Ru2RhCoAl4 (R-3m), neutral Al-on-Rh antisite, 32-atom cell
functional: SG4
DOS near EF (about ±0.4 eV): 0.349 states/eV per atom

Sc5PS4 (Immm, orthorhombic)
functional: LDA
DOS near EF (about ±0.4 eV): 0.492 states/eV per atom

Sb3Se2 (R-3m)
functional: r2SCAN+D3(BJ)+SOC
DOS near EF (about ±0.4 eV): 0.473 states/eV per atom

RuRh2Pt (I4/mmm, tetragonal)
functional: r2SCAN
DOS near EF (about ±0.4 eV): 1.141 states/eV per atom

NiAs-type TiSe (P63/mmc, hexagonal), Ti-site Ni (Ni(Ti)), substitution level 1/18
functional: r2SCAN-L
DOS near EF (about ±0.4 eV): 0.796 states/eV per atom

Y4O (Pm-3m, cubic)
functional: r2SCAN
DOS near EF (about ±0.4 eV): 1.181 states/eV per atom

SrNiGe2 (P2/m, monoclinic)
functional: r2SCAN
DOS near EF (about ±0.4 eV): 0.469 states/eV per atom

AgAuCu12Ga2 (Imm2)
functional: BEEF-vdW
DOS near EF (about ±0.4 eV): 0.270 states/eV per atom

Y5Ir3 (P63/mcm, hexagonal), Y-site Lu (Lu(Y)) (14-fold site), substitution level 1/20
functional: PBEsol
DOS near EF (about ±0.4 eV): 0.695 states/eV per atom

ordered Fe3Ga0.5Al0.5 (P4/mmm, tetragonal)
functional: r2SCAN-L
DOS near EF (about ±0.4 eV): 0.523 states/eV per atom
electron spin polarization in an energy window around EF: -41.98 %
maximum spin magnetic moment on a single atom: 2.432 Bohr magnetons

Ti3Nb2Al2C3 (R-3m, rhombohedral), neutral N at an interstitial site (N(i)), cell size N_atoms = 40
functional: optB88-vdW
DOS near EF (about ±0.4 eV): 0.407 states/eV per atom

TaW5Mo3 (P-1), neutral Mo vacancy (site 1 of 4), 36-atom cell
functional: HSE06
DOS near EF (about ±0.4 eV): 0.397 states/eV per atom

W2RhCo (I4/mmm, tetragonal), W-site Ti (Ti(W)), substitution level 1/16
functional: HISS
DOS near EF (about ±0.4 eV): 0.420 states/eV per atom

Ca6NbO8 (I4/mmm, tetragonal), neutral vacancy on the O sublattice (V(O)) (6-fold site), cell size N_atoms = 30
functional: PBEsol
DOS near EF (about ±0.4 eV): 0.373 states/eV per atom

Au5Sb3 (Pmm2, orthorhombic), neutral vacancy on the Sb sublattice (V(Sb)) (site 1 of 3), cell size N_atoms = 32
functional: r2SCAN
DOS near EF (about ±0.4 eV): 0.377 states/eV per atom

HfTa5C6 (P-3m1, trigonal), Hf-site W (W(Hf)), substitution level 1/4
functional: PBEsol
DOS near EF (about ±0.4 eV): 0.298 states/eV per atom

Rh3Cu5 (R-3m, rhombohedral), neutral Rh-on-Cu antisite defect (Rh(Cu)) (site 2 of 3), cell size N_atoms = 32
functional: r2SCAN
DOS near EF (about ±0.4 eV): 0.943 states/eV per atom

Mg4Zn3 (P6/mmm, hexagonal), neutral vacancy on the Zn sublattice (V(Zn)), cell size N_atoms = 42
functional: HSE06
DOS near EF (about ±0.4 eV): 0.289 states/eV per atom

HfSeTe (C2/m)
functional: rev-vdW-DF2
DOS near EF (about ±0.4 eV): 0.141 states/eV per atom

Mg2ScZn (P4mm, tetragonal), neutral Mg-on-Zn antisite defect (Mg(Zn)), cell size N_atoms = 32
functional: HSE06
DOS near EF (about ±0.4 eV): 0.477 states/eV per atom

In5Sn2 (C2/m, monoclinic), neutral vacancy on the In sublattice (V(In)) (site 1 of 3), cell size N_atoms = 28
functional: r2SCAN
DOS near EF (about ±0.4 eV): 0.453 states/eV per atom

Mg5Ag2Zn (Pbam)
functional: OFR2
DOS near EF (about ±0.4 eV): 0.298 states/eV per atom

Hf4SnAsN2 (P-6m2)
functional: r2SCAN+rVV10
remark: doubtful
DOS near EF (about ±0.4 eV): 0.358 states/eV per atom

LaNi4Zn8 (C2/m, monoclinic)
functional: vdW-DF2
DOS near EF (about ±0.4 eV): 0.557 states/eV per atom